{"formula": "MgCd2ZnTe4", "sg": "Cm, no. 8", "xc": "TPSS", "electron effective mass [m_e]": 0.11}
{"formula": "GaSc4InN6", "sg": "C2/m, no. 12", "xc": "DFT-PBEsol", "electron effective mass [m_e]": 0.41}
{"formula": "InScO3", "sg": "R-3c, no. 167", "xc": "DFT-PBEsol", "electron effective mass [m_e]": 0.34}
{"formula": "Zr3HfO8", "sg": "Pmm2", "case": "-0.75% uniaxial strain along [100]", "xc": "DFT-PBEsol", "electron effective mass [m_e]": 0.79}
{"formula": "ordered AlSb0.6As0.4", "sg": "I-4m2, no. 119", "xc": "LAK", "electron effective mass [m_e]": 0.18}
{"formula": "zinc germanium dinitride (ZnGeN2)", "sg": "R-3m, no. 166", "xc": "PBE+D3(BJ)", "electron effective mass [m_e]": 0.39}
{"formula": "Al5BN6", "sg": "P3m1, no. 156", "case": "under 10 GPa pressure", "xc": "r2SCAN+rVV10", "electron effective mass [m_e]": 0.39}
{"formula": "MgCdGeSiO6", "sg": "R3, no. 146", "xc": "r2SCAN+rVV10", "electron effective mass [m_e]": 0.32}
{"formula": "ordered Ge1.5Si1.5N4", "sg": "C2, no. 5", "xc": "DFT-PBEsol", "electron effective mass [m_e]": 0.37}
{"formula": "SrBaTi2O6", "sg": "P4/mmm, no. 123", "case": "(001) biaxial strain, ε∥ = +2%, ε⊥ = 0", "xc": "r2SCAN+D3(BJ)", "electron effective mass [m_e]": 0.65}
{"formula": "In2Ga3Al3N8", "sg": "Pm", "case": "+1% biaxial strain in the (100) plane", "xc": "DFT-PBEsol", "electron effective mass [m_e]": 0.17}
{"formula": "ordered WS1.25Se0.75", "sg": "P3m1, no. 156", "case": "biaxially strained by -3% in the (0001) plane", "xc": "GFN1-xTB (tight binding)", "electron effective mass [m_e]": 0.71}
{"formula": "ScCu2InO4", "sg": "C2/m", "case": "+1% biaxial strain in the (010) plane", "xc": "DFT-r2SCAN", "electron effective mass [m_e]": 0.52}
{"formula": "CdSnMgO3", "sg": "P4mm, no. 99", "xc": "PBE+D3(BJ)", "electron effective mass [m_e]": 0.39}
{"formula": "ordered Ge0.5Si2.5N4", "sg": "I-4, no. 82", "xc": "GFN1-xTB (tight binding)", "electron effective mass [m_e]": 0.93}
{"formula": "silver tantalate (AgTaO3)", "sg": "R-3c, no. 167", "xc": "DFT-PBEsol", "electron effective mass [m_e]": 0.45}